Simulation summary

tetragonal Ba2Gd5Sb5Te2 (#139); r2SCAN; maximum on-site magnetic moment 7.08 Bohr magnetons; net magnetization 0.00 T; abs((N_↑ − N_↓)/(N_↑ + N_↓)) at EF 0.00 %; energy of the lowest non-ferromagnetic order relative to the ferromagnetic state -8.9 meV per magnetic atom
cubic V6Ni16Si7 (#225); r2SCAN; maximum on-site magnetic moment 1.80 Bohr magnetons; net magnetization 0.12 T; abs((N_↑ − N_↓)/(N_↑ + N_↓)) at EF 5 %; energy of the lowest non-ferromagnetic order relative to the ferromagnetic state -31 meV per magnetic atom
tetragonal Ba3MnO4 (#114); r2SCAN+U; maximum on-site magnetic moment 4.04 Bohr magnetons; net magnetization 0.00 T; energy of the lowest non-ferromagnetic order relative to the ferromagnetic state -8.4 meV per magnetic atom
tetragonal Ba3VSe5 (#140); r2SCAN+rVV10 (remark: the magnetic order is undecided); maximum on-site magnetic moment 0.97 Bohr magnetons; net magnetization 0.04 T
tetragonal Ba4La2Fe3GaO12F2 (#99); r2SCAN+U; maximum on-site magnetic moment 3.88 Bohr magnetons; net magnetization 0.00 T
monoclinic TlAg6V5F36 (#12); r2SCAN (remark: the magnetic order is undecided); maximum on-site magnetic moment 0.51 Bohr magnetons; net magnetization 0.03 T
trigonal Co5O8 (#164); r2SCAN+U+rVV10 (remark: the magnetic order is undecided); maximum on-site magnetic moment 2.44 Bohr magnetons; net magnetization 0.16 T
GdZr7O15F (P1); PBE0 (remark: the magnetic order is undecided); maximum on-site magnetic moment 6.85 Bohr magnetons; net magnetization 0.28 T; energy of the lowest non-ferromagnetic order relative to the ferromagnetic state 0.0 meV per magnetic atom
La12TiPd12Sn11 (Amm2); r2SCAN (remark: the magnetic order is undecided); maximum on-site magnetic moment 1.34 Bohr magnetons; net magnetization 0.00 T; abs((N_↑ − N_↓)/(N_↑ + N_↓)) at EF 0.00 %; energy of the lowest non-ferromagnetic order relative to the ferromagnetic state -1 meV per magnetic atom
Ti3Au2N2 (P-3m1); r2SCAN; maximum on-site magnetic moment 0.35 Bohr magnetons; net magnetization 0.15 T; abs((N_↑ − N_↓)/(N_↑ + N_↓)) at EF 12 %; energy of the lowest non-ferromagnetic order relative to the ferromagnetic state 7 meV per magnetic atom
TaTeSe (P-3m1); r2SCAN+rVV10; maximum on-site magnetic moment 0.39 Bohr magnetons; net magnetization 0.00 T; abs((N_↑ − N_↓)/(N_↑ + N_↓)) at EF 0.00 %; energy of the lowest non-ferromagnetic order relative to the ferromagnetic state -8 meV per magnetic atom
rhombohedral Ba2CeN2 (#166); r2SCAN+U; maximum on-site magnetic moment 0.83 Bohr magnetons; net magnetization 0.00 T; abs((N_↑ − N_↓)/(N_↑ + N_↓)) at EF 0.00 %; energy of the lowest non-ferromagnetic order relative to the ferromagnetic state -26 meV per magnetic atom
tetragonal Ba2Ir9Al9 (#129); r2SCAN+rVV10 (remark: the magnetic order is undecided); maximum on-site magnetic moment 0.12 Bohr magnetons; net magnetization 0.00 T; abs((N_↑ − N_↓)/(N_↑ + N_↓)) at EF 16 %
trigonal In5Os(BO3)6 (#150); r2SCAN; maximum on-site magnetic moment 0.54 Bohr magnetons; net magnetization 0.00 T; energy of the lowest non-ferromagnetic order relative to the ferromagnetic state -9 meV per magnetic atom
Cs3LaIrO6 (R-3c); PBEsol; maximum on-site magnetic moment 0.99 Bohr magnetons; net magnetization 0.00 T; energy of the lowest non-ferromagnetic order relative to the ferromagnetic state -40 meV per magnetic atom
BiMnO(PO4) (P21/c); r2SCAN+U; maximum on-site magnetic moment 4.21 Bohr magnetons; net magnetization 0.00 T; energy of the lowest non-ferromagnetic order relative to the ferromagnetic state -2 meV per magnetic atom
tetragonal CoZn (#123); r2SCAN; maximum on-site magnetic moment 1.49 Bohr magnetons; net magnetization 0.67 T; abs((N_↑ − N_↓)/(N_↑ + N_↓)) at EF 1 %; energy of the lowest non-ferromagnetic order relative to the ferromagnetic state 27.1 meV per magnetic atom
trigonal Sr7Mn16GeF48 (#157); HSE06 (remark: the magnetic order is undecided); maximum on-site magnetic moment 4.29 Bohr magnetons; net magnetization 0.42 T; energy of the lowest non-ferromagnetic order relative to the ferromagnetic state -1 meV per magnetic atom
rhombohedral Mg2Ti3Ta4N9 (#166); r2SCAN; maximum on-site magnetic moment 0.42 Bohr magnetons; net magnetization 0.03 T; abs((N_↑ − N_↓)/(N_↑ + N_↓)) at EF 16 %; energy of the lowest non-ferromagnetic order relative to the ferromagnetic state -6 meV per magnetic atom
CuZnTiO4 (P4122); HSE06; maximum on-site magnetic moment 0.75 Bohr magnetons; net magnetization 0.00 T; energy of the lowest non-ferromagnetic order relative to the ferromagnetic state -5 meV per magnetic atom
cubic Fe6CuAlC (#216); r2SCAN; maximum on-site magnetic moment 2.44 Bohr magnetons; net magnetization 1.69 T; abs((N_↑ − N_↓)/(N_↑ + N_↓)) at EF 47 %; energy of the lowest non-ferromagnetic order relative to the ferromagnetic state 99 meV per magnetic atom
monoclinic GdY2Sc2ZrO12 (#8); r2SCAN (remark: the magnetic order is undecided); maximum on-site magnetic moment 6.85 Bohr magnetons; net magnetization 0.37 T; energy of the lowest non-ferromagnetic order relative to the ferromagnetic state -1 meV per magnetic atom
Cs2Cu3Se4 (Fmmm); r2SCAN; maximum on-site magnetic moment 0.31 Bohr magnetons; net magnetization 0.00 T; energy of the lowest non-ferromagnetic order relative to the ferromagnetic state -14 meV per magnetic atom
NaGdI4 (P2/m); HSE06; maximum on-site magnetic moment 7.02 Bohr magnetons; net magnetization 0.00 T; energy of the lowest non-ferromagnetic order relative to the ferromagnetic state 0.0 meV per magnetic atom